At the HSE06 ΔSCF on r²SCAN+rVV10 geometries level, an N atom (in a molecule with no bond to the surface; bonded to 2 C) of intact adsorbed 1,2,4-triazole on amorphous SiO$_2$ with a surface Si-CH$_3$ density of 4.1 nm⁻² (coverage 0.69 × 10¹⁴ cm⁻²) (remark: its lab check passed, but had no case like this; one small patch, and a learned potential made the glass) shows a N 1s core-level binding energy (CLBE, from the surface's pre-adsorption vacuum level, aligned to one measured peak) of 403.46 eV.
At the r²SCAN ΔSCF on r²SCAN+rVV10 geometries level, an N atom (in C6H16HfN2; bonded to 2 C and Hf; one of 2 alike) of the adsorbed product of the step N-H* + N-Hf(NEtMe)3* → (N)2Hf(NEtMe)2* + HNEtMe (earlier: Hf(NEtMe)4 binds at N-H and loses NEtMe as HNEtMe) on β-Si$_3$N$_4$(0001) slab terminated by 6.0 NH$_2$ and 6.0 NH per square nanometer of surface (coverage 0.67 × 10¹⁴ cm⁻²) (remark: its lab check passed, but had no case like this; the product may have lower forms) shows a N 1s core-level binding energy (CLBE, from the surface's pre-adsorption vacuum level, aligned to one measured peak) of 401.48 eV, a binding energy offset of the nitrogen 1s photoemission peak from the substrate's own peak of 1.06 eV, an initial-state contribution to the N 1s core-level shift relative to the substrate peak of 0.78 eV and a final-state component of the N 1s CLS (referenced to the substrate line) of 0.28 eV.